Computed values

* H-decorated O vacancy close to the interface of SiO₂ on Si(001), in the silicon, 0.3 Å away from interface 1: r²SCAN (remark: one site in one model; its depth differs with its charge; the defect moves or rebonds away from this site; not checked against measurements) H dissociation energy to an interstitial site 2.3 Å into a-SiO₂, E_F at the Si CBM (positive if bound) 0.16 eV